Zr3GeO8 (I-42m), (001) surface / r2SCAN+rVV10 / electron affinity (semilocal DFT) 3.38 eV / semi-local DFT ionization potential (IP) 7.97 eV
Ag2CdSnSe2S2 (C2), N on S's site / the study of a defect (r2SCAN+rVV10, along one configuration coordinate) / full width at half maximum of the defect emission at room temperature 0.25 eV / defect Huang-Rhys factor S 7.8
Ti-V compound Ti$_5$V (Amm2, #38) / r²SCAN / volume 17.0 A^3/atom
gadolinium telluride (Gd$_2$Te$_5$) (Cmcm, #63) / vdW-DF-cx / volume 29.1 A^3/atom
Bi$_2$SeS$_2$ (Pnma, #62) / r2SCAN+rVV10 / shear elastic modulus 17 GPa / Young's modulus E 43 GPa
CsAgS3 (C2/c) / HSE06 / calculated smallest direct gap 2.43 eV / calculated band gap including spin-orbit coupling 2.15 eV
RbCuThTe3 (Cmcm) / HSE06 / calculated smallest direct gap 1.79 eV
Pb3SnTe4 (P4/mmm) / r²SCAN / volume 34.3 A^3/atom
ScO (Fm-3m), (100) surface / r2SCAN+rVV10 / vacuum work function 2.53 eV
Ho-Ni-Bi compound Ho$_5$NiBi$_2$ (Pnma, #62) / r2SCAN+rVV10 (remark: 4f moments left out) / magnetic moment 0.13 Bohr magnetons per atom
magnesium mercury telluride (MgHg$_2$Te$_3$) (Cc, #9) / HSE06 / formation enthalpy -0.53 eV atom⁻¹
orthorhombic perovskite VScO$_3$ / r²SCAN / formation enthalpy -3.23 eV atom⁻¹
Zr-Au-In compound ZrAuIn (F$\bar{4}$3m, #216) / r²SCAN / volume 22.5 A^3/atom
magnesium zinc arsenide (MgZn$_2$As$_2$) (P$\bar{3}$m1, #164) / r²SCAN / volume 19.0 A^3/atom
As$_3$Se$_4$ (R$\bar{3}$m, #166) / r2SCAN+D4 / volume 22.8 A^3/atom
D022-TiGa3 (I4/mmm), (112) surface / r²SCAN / adsorption energy of intact CH$_4$ (r²SCAN) -0.09 eV